Computed values

According to PBEsol, Ge substituting for Sb in LaRhNiSnSb [Cmme] (1 in 6) has a near-Fermi-level density of states (DOS, window half-width ≈ 0.4 eV) of 0.578 states/eV per atom.
At the HSEsol level, a (110) slab of Ta-Ni compound Ta3Ni2 [I4/mmm] (thickness t = 8.9 Å) shows a calculated band gap E_g of 0.0 eV.
According to HSE06, Te on the Se site (site 5 of 5) in ordered Sn0.5Ge0.5S0.125Se0.875 [Pm] (site fraction 1/14) (remark: doubtful: it includes the strain energy of another functional's geometry) has a substitutional energy of 0.4 eV.
According to rVV10, a neutral vacant S site in 2H-chromium disulfide (24-atom simulation cell, Cr-rich chemical potentials) (remark: doubtful) has an energy of formation of 1.2 eV.
According to PBEsol+DMFT, the Sc-Ru-Al-Sn compound Sc3RuAl3Sn2 [P-62m] has a largest paramagnetic-state d-shell local moment at long times of 0.032 Bohr magnetons, a largest instantaneous d-shell magnetic moment of 1.420 Bohr magnetons and a quasiparticle mass enhancement of 1.013.
At the HSE06 level, a neutral vacant Nb site (14-fold site) in Nb-Mn compound Nb8Mn [I4/mmm] (calculated in a cell of 27 atoms) (remark: doubtful) shows a near-Fermi-level density of states (DOS, window half-width ≈ 0.4 eV) of 0.888 states/eV per atom.
At the PBEsol level, F substituting for B in MnB2 [P6/mmm] (1 in 16) shows a unit cell dimension a of 3.010 Å, a length of lattice vector c of 2.933 Å, an average nearest-neighbor distance at the 3-coordinate dopant site of 2.044 Å and a ΔV_atom/V_atom of 3.335 %.
At the MACE-MPA-0 (machine-learned potential) level, a neutral Y interstitial in Y-Cu-Zn-Al compound YCuZnAl2 [I4mm] (pure-element reservoirs, 25-atom supercell) shows an energy of formation of 3.9 eV.
At the r2SCAN level, ordered LaAs0.5Sb0.375P0.125 [I4/mmm] shows a calculated band gap E_g of 0.0 eV.
At the PBEsol level, Co on the Cu site in Pt-Cu compound Pt7Cu [Fm-3m] (site fraction 1/4) shows a unit cell dimension a of 7.762 Å, an average nearest-neighbor distance at the 12-coordinate dopant site of 2.736 Å and a ΔV_atom/V_atom of -0.002 %.
At the r2SCAN level, Co on the Rh site in Ti-Ir-Rh compound TiIr6Rh [Fm-3m] (site fraction 1/4) shows a unit cell dimension a of 7.672 Å, an average nearest-neighbor distance at the 12-coordinate dopant site of 2.704 Å and a ΔV_atom/V_atom of -0.462 %.
According to MS1, Sr4Pt2Cd6AlGa7 [I-42m] has a near-Fermi-level density of states (DOS, window half-width ≈ 0.4 eV) of 0.436 states/eV per atom.